Calculated properties

We ran HSE on tetragonal scheelite LuNbO4 and found that its calculated band gap is 5.49 eV.
When Ga7As6Sb (R3m) is calculated with r²SCAN, the calculated density is 5.317 g/cm³, the average distance from each atom to its closest neighbor is 2.464 Å, the cell length a is 4.058 Å, the c lattice constant is 69.60 Å and the avg. NN distance at the As site (4 neighbors) is 2.470 Å.
We ran GGA-PBEsol on Ba2ZnWO6 (Fm-3m) and found that its effective mass of electrons is 1.45 m₀.
We ran rVV10 on Hf1 Nb1 Pt2 Te8 (C2/m, #12) and found that its electronic DOS in a window of about ±0.4 eV centered on the Fermi energy is 0.489 states/eV per atom, its G_Hill is 22.37 GPa, its Hill Young's modulus E_H is 56.60 GPa and its ν_H is 0.265.
We ran PBE0 on Cd2 Hg2 S1 Se3 (R3m, #160) and found that its calculated band gap is 1.09 eV.
When Ga2 O6 Sc1 Y1 (P-3, #147) is calculated with r²SCAN, the reciprocal of the direction-averaged inverse hole effective mass is 1.742 m₀.
We ran AM05 on Al3 Ga2 N5 (Imm2, #44) (shear strain of +6.75% between the [001] and [100] directions) (remark: doubtful) and found that its effective mass of electrons is 0.37 m₀.
We ran LAK on Al1 Ga1 N2 (P3m1, #156) and found that its average volume per atom is 11.1 Å³ per atom.
When D022 VPt3 is calculated with r2SCAN-L, the electronic DOS in a window of about ±0.2 eV centered on the Fermi energy is 0.836 states/eV per atom, the mean Fermi speed is 3.460 10⁵ m/s, the spin polarisation near the Fermi level is 37.67 % and the maximum spin magnetic moment on a single atom is 0.945 Bohr magnetons. In the lab, VPt3 (phase not stated) shows an ordered moment of 1 μB (for V, 1.7 K, atomically ordered).
When cubic BaPbO3 (Pm-3m, #221) is calculated with GGA-PBEsol, the calculated density is 8.297 g/cm³, the average distance from each atom to its closest neighbor is 2.319 Å, the cell length a is 4.283 Å and the avg. NN distance at the Pb site (6 neighbors) is 2.141 Å. Experiment gives BaPbO3 (Pm-3m) a density of 8.3 g/cm³ (perovskite) and a = 4.273 Å (cubic perovskite).
When Mo1 Te8 W3 (Pm, #6) is calculated with r2SCAN+D3(BJ), the cell length a is 6.281 Å, the unit cell dimension b is 3.496 Å, the c lattice constant is 14.23 Å, the calculated density is 8.866 g/cm³ and the average distance from each atom to its closest neighbor is 2.739 Å.
We ran SCAN+rVV10 on MnP-type WP (Pnma) (+1.8% shear strain between [001] and [100]) and found that its electronic DOS in a window of about ±0.2 eV centered on the Fermi energy is 0.356 states/eV per atom.
When In2 Te2 Zn1 (P21/m, #11) is calculated with PET-OMAD-S (machine-learned potential) (remark: without LO-TO splitting), the ω_max(Γ) is 173 cm^-1.
We ran PET-OMat-S (machine-learned potential) on N2 Nb1 Ru1 Zr1 (R3m, #160) and found that its average volume per atom is 12.6 Å³ per atom.
We ran rev-vdW-DF2 on C2 Pb1 Si1 (Pmm2, #25) (pressurized to 2 GPa) and found that its average volume per atom is 15.1 Å³ per atom.
When Hg2 S1 Se3 Zn2 (P3m1, #156) (at the lattice parameters of Cd2Hg2SSe3) is calculated with PET-MAD-S 1.6 (machine-learned potential), the K_0 is 31 GPa.
When Al2 Co3 Ga2 Mn1 (P4/mmm, #123) (P4/mmm ordering, 8% unlike pairs) is calculated with GGA-PBEsol, the cell length a is 2.807 Å, the c lattice constant is 23.68 Å, the calculated density is 7.566 g/cm³ and the average distance from each atom to its closest neighbor is 2.461 Å.
We ran r²SCAN on Ta5 Ti2 (R-3m, #166) (uniaxial strain ∥ [11-20]: +2%, transverse dimensions constant) and found that its electronic DOS in a window of about ±0.2 eV centered on the Fermi energy is 1.614 states/eV per atom, its strain energy per atom is 4.809 meV/atom and its axial stress under uniaxial loading (tensile positive) is 4.514 GPa.
We ran HISS on Al2 Co1 Mn1 Pd2 Ti2 (P-4m2, #115) (remark: doubtful) and found that its average volume per atom is 13.7 Å³ per atom.
When Al1 Zn1 Zr2 (P4/mmm, #123) is calculated with GGA-PBEsol, the calculated band gap is 0.00 eV.
When WIr (Cmmm) is calculated with HSE, the calculated band gap is 0.00 eV.
We ran N12 on As3 Ga4 In1 N2 (R3m, #160) (+1.2% strain applied along the [11-20] axis) and found that its average volume per atom is 18.8 Å³ per atom.
We ran PBEsol+D3 on C7H7FO4 (P-1) (remark: doubtful: it includes the strain energy of another functional's geometry) and found that its formation energy is -0.60 eV per atom.
When Al4 N5 Sc1 (Immm, #71) (ε_biax = -2.4% in the (001) plane) is calculated with GGA-PBEsol, the average volume per atom is 8.6 Å³ per atom.